compound, symmetry, theory, average volume per atom [A^3/atom]
orthorhombic Li2GeTe3, Imm2, GGA-PBEsol, 29.4